First-principles data

| formula | system | method | remark | result |
|---|---|---|---|---|
| hydrogen interstitial defect in a-Ga-Zn-O, Ga/Zn = 1/5 | number of atoms: 150, sample index: 7, Fermi level: CBM, reference: ½H₂ | HSE06 (relaxed in HSE06) | a learned potential made the glass; not checked against measurements; includes a lasting rearrangement of the glass | formation energy at the most stable site (charge -1, as a hydroxyl beside two trapped electrons) -0.09 eV |
| H interstitial in amorphous In-Ga-Zn-O (In:Ga:Zn = 10:1:1) | number of atoms: 177, sample index: 1, Fermi level: CBM, reference: ½H₂ | r2SCAN meta-GGA | a learned potential made the glass; not checked against measurements | formation energy at the most stable site (charge +1) -1.93 eV; formation energy at the most stable site (charge -1, counting only the hydride at -1) 1.02 eV |
| H interstitial in amorphous In-Ga-Zn-O (In:Ga:Zn = 1:2:1) | number of atoms: 171, sample index: 6, Fermi level: CBM, reference: ½H₂ | HSE06 hybrid DFT | a learned potential made the glass; not checked against measurements; includes a lasting rearrangement of the glass | formation energy at the most stable site (charge -1, as a hydroxyl beside two trapped electrons) 0.06 eV |
| V_O in low-density a-InGaZnO₄ (5.24 g/cm³) | number of atoms: 168, sample index: 8, Fermi level: CBM, reference: ½O₂ | HISS | a learned potential made the glass; not checked against measurements; corrected for the glass's own relaxation | formation energy at the most stable site (charge 0) 3.16 eV |